Task: estimate the r2SCAN on r2SCAN+rVV10 geometries result for a surface Ni atom (bonded to 4 Si, and to Si of the adsorbate; level with the adsorbate-free surface's top heavy atom) beside reacted Si2Cl6 (split into Cl4Si2 (on Ni and Si) and 2 × Cl (on Si)) on clean (010)-oriented NiSi surface (Pnma convention, b shorter than a and c) (surface concentration Γ = 0.89 nm⁻²) (remark: the thin slab distorts; the surface is metastable, as it has a lower form; other products may be lower).
Answer: ground-state Bader charge of Ni -0.76 e and atoms-in-molecules (AIM) charge on Ni with the core vacancy present and its charge counted -0.32 e